DFT results

Formula, Case, Theory, Result
gas-phase conversion of WF₆ to W(HCOO)F₅ via protonolysis by HCOOH with release of HF, -, ωB97X-D3(BJ), r_W–O (new bond in product 1) 1.87 Å; first-product Mayer bond order for the newly created W–O bond 1.13; q_Hirshfeld(W) in product 1 0.97 e; new H–F bond length in the second product 0.93 Å; second-product Mayer bond order for the newly created H–F bond 0.97
"intermediate of the WO₂(OH)-OWO₂OH + HF reaction (WO₃ cluster model, W–O cleavage, in water)", "3 further explicit waters, etchant at 1 mol/L, a path on which the metal first binds the new group; at this point: with the bond whole and a new group other than water on the metal", B3LYP-D4/C-PCM, W–O(leaving group) distance 1.956 Å; interatomic distance between W and F in the new bond 1.925 Å; angle between the newly bound group and the leaving group at the reaction center 154 degrees
gaseous WO2, name: tungsten dioxide, ωB97X-D3(BJ), central atom–ligand distance d(W–O) 1.682 Å; O–W–O interatomic angle 107 degrees
gaseous WO2⁻, "doublet, anion of: tungsten dioxide", ωB97X-D3(BJ), central atom–ligand distance d(W–O) 1.728 Å; O–W–O interatomic angle 117 degrees